Simulation summary

| formula | space group | system | method | remark | result |
|---|---|---|---|---|---|
| Sr2CuNiCoFeN4 | P-1 | - | r²SCAN | - | V/N 13.6 A^3/atom |
| TcTe2O6 | I4cm | (110) surface plane | r²SCAN | may be polar | surface energy γ 0.78 J/m2 |
| K4InTi4SbTe8 | P3m1 | double counting: fixed, kelvin: 600 | PBEsol+DMFT at 600 K with a fixed double counting | - | proportion of states on the magnetic ions at the poorer edge of the DMFT band gap, defined as 0 if the gap is absent or set by a broad band 0.00 % |
| PdGaS3 | Pnnm | - | r2SCAN+rVV10 | - | calculated minimum vertical gap between the valence and conduction bands 1.42 eV |
| Na3Sr5Nb4V4O24 | C2 | double counting: fixed, bands: pbesol, kelvin: 600 | PBEsol+DMFT at 600 K with a fixed double counting | - | proportion of states on the magnetic ions at the poorer edge of the DMFT band gap, defined as 0 if the gap is absent or set by a broad band 0.00 % |
| Bi2GaSnTe6 | P-3m1 | - | r2SCAN+rVV10 | - | V/N 33.7 A^3/atom |
| Ni4AlPSe4 | R3m | - | r2SCAN+rVV10 | - | crystallographic density Dx 5.81 g/cm3; formation energy ΔEcp relative to the most competing phases 30 meV/atom; cohesive energy per atom 4.32 eV atom⁻¹ |
| Bi2ZrSnS6 | P21/m | - | r2SCAN+rVV10 | - | crystallographic density Dx 5.37 g/cm3; formation energy ΔEcp relative to the most competing phases 39 meV/atom; cohesive energy per atom 4.14 eV atom⁻¹ |
| V8WGe | I41/a | (110) surface plane | r²SCAN | - | E_vac − EF 3.85 eV |
| Li3AlSiO4(CO3) | P-1 | - | HSE | - | magnetic moment per atom 0.00 μB per atom |
| MnGaAlS4 | P3m1 | - | r2SCAN+rVV10 | - | rigidity modulus 24 GPa; Young's modulus (Y) 60 GPa |
| Nb11B2N5 | Pmn21 | - | GGA-PBEsol | - | formation energy per atom -0.99 eV atom⁻¹ |
| K2NiF4-type Ba2ZrO4 | - | - | r²SCAN | - | crystallographic density Dx 6.02 g/cm3; cohesive energy per atom 6.40 eV atom⁻¹ |
| Cu2CrO5 | I41/a | - | r2SCAN+U | - | V/N 11.4 A^3/atom |
| Sc2SnSe5 | C2/m | - | r2SCAN+rVV10 | - | crystallographic density Dx 4.99 g/cm3; formation energy ΔEcp relative to the most competing phases 53 meV/atom; cohesive energy per atom 4.52 eV atom⁻¹; DOS at the Fermi level 0.27 per eV per atom |
| CrZn | Fd-3m | - | r²SCAN | - | crystallographic density Dx 6.83 g/cm3; cohesive energy per atom 2.38 eV atom⁻¹; DOS at the Fermi level 0.518 per eV per atom |
| NiSi2 (nickel disilicide) | Fm-3m | - | r²SCAN | - | magnetic moment per atom 0.00 μB per atom |
| Ge2TeO6 | P-31m | (2-1-12) surface plane | r²SCAN | - | surface energy γ 0.63 J/m2 |
| CdMn3Ti2O8 | Imm2 | - | HSE | - | magnetic moment per atom 0.00 μB per atom |
| V3CoGaN | P213 | - | r²SCAN | - | max. atomic moment 1.23 μ_B; magnetic polarization J 0.27 T; spin polarization ratio at the Fermi energy (absolute value) 14 %; energetic preference for ferromagnetism over the lowest-lying alternative ordering 22 meV per magnetic atom |
| RaBa2HfO5 | Immm | - | r²SCAN | - | formation energy per atom -3.20 eV atom⁻¹ |
| FeRuRhSn | F-43m | - | r²SCAN | - | rigidity modulus 72 GPa; Young's modulus (Y) 194 GPa |
| YFe2Co2Cu | Amm2 | - | r²SCAN | - | K0 129 GPa |
| HfAlC | P3 | - | r²SCAN | - | magnetic moment per atom 0.00 μB per atom |
| SiN2O7 | P-1 | - | HSE06+D3 | - | calculated minimum vertical gap between the valence and conduction bands 3.40 eV; crystallographic density Dx 1.96 g/cm3 |
| Y2TaTe5 | P-1 | - | r2SCAN+rVV10 | - | formation energy per atom -1.11 eV atom⁻¹ |
| ScMg2Si2 | P-1 | - | r²SCAN | - | formation energy per atom -0.35 eV atom⁻¹ |
| MoMnSb2 | Cm | - | r2SCAN+rVV10 | the magnetic order is undecided | max. atomic moment 3.98 μ_B; magnetic polarization J 0.44 T; spin polarization ratio at the Fermi energy (absolute value) 1 %; energetic preference for ferromagnetism over the lowest-lying alternative ordering -3 meV per magnetic atom |
| Mn5Hg | C2/m | - | r²SCAN | - | magnetic moment per atom 0.00 μB per atom |
| Au2RuO3 | Pm | - | r²SCAN | - | max. atomic moment 1.09 μ_B; spin polarization ratio at the Fermi energy (absolute value) 3 % |
| Ni2PdSnO5 | Pm | - | r2SCAN+U+rVV10 | - | magnetic moment per atom 0.01 μB per atom |
| TmB18C3 | Imm2 | - | r²SCAN | 4f moments left out | magnetic moment per atom 0.00 μB per atom |